First-principles data

compound; symmetry; method; width of the clear window above the lowest plasmon [eV]; width of the hyperbolic range of photon energy [eV]; chroma C*; lightness L*; redness a*; yellowness b*
K1 La3 Sr1 Te10; I4mm, No. 107; r2SCAN meta-GGA; 0.00; 1.85; 30; 65; 27; 13
Al4 Li1 Pd2; Fd-3m, No. 227; r2SCAN meta-GGA; 0.00; 0.00; 41; 80; 25; 33
N1 O2 Ti2; C2/c, No. 15; r2SCAN meta-GGA; 0.00; 0.15; 3; 54; -3; 2
Na1 O9 Sr2 Ta3; P-3c1, No. 165; r2SCAN meta-GGA; 3.06; 0.00; 86; 51; 63; 59
tin sesquiselenide; P-3m1, No. 164; r2SCAN meta-GGA; 0.00; 0.00; 0.0; 68; 0.00; 0.0
Ge2 N7 Ti4; P-3m1, No. 164; r2SCAN meta-GGA; 0.00; 0.51; 17; 43; 8; -15
Cl4 Cu7 S3; P3m1, No. 156; r2SCAN meta-GGA; 0.53; 0.00; 4; 29; 3; -3
In1 O6 Sb2; P4₂/mnm, No. 136; r²SCAN+rVV10; 1.26; 0.00; 16; 28; -4; -16
Ba3 Bi4 O12; Im-3m, No. 229; r²SCAN+rVV10; 0.29; 0.00; 11; 35; -5; -10
Al1 Ba3 O4; I4/mcm, No. 140; r2SCAN meta-GGA; 0.51; 0.07; 8; 45; -2; 7
Al1 Cu2 Li1 S4; I-4, No. 82; r2SCAN meta-GGA; 0.00; 0.00; 19; 30; 17; -8
Ag8 Br1 Cl1; P4/nmm, No. 129; r2SCAN meta-GGA; 0.00; 0.36; 25; 88; -6; 24
Ba1 F1 Sr1; P4/nmm, No. 129; r2SCAN meta-GGA; 0.11; 0.00; 14; 68; 12; -6
LuCuAsO; P4/nmm; r2SCAN meta-GGA; 0.32; 0.54; 11; 46; 1; -11
Mg3InO4; Pm-3m; r2SCAN meta-GGA; 0.03; 0.00; 67; 56; 7; 67
L10 NiCu; -; r2SCAN meta-GGA; 0.00; 0.00; 3; 82; 0.00; 3